{"formula": "a-InGaZnO₄ cooled at a rate of 270 × 10¹² K/s", "case": "O atom (bonded to 2 In and 1 Ga at 1.78 to 2.11 Å), defect-free, quenched sample 7", "xc": "r2SCAN meta-GGA", "remark": "such values missed their lab check; a learned potential made the glass", "C_Q (e²qQ/h) of ¹⁷O [MHz]": 5.04, "electric-field-gradient (EFG) asymmetry η": 0.65}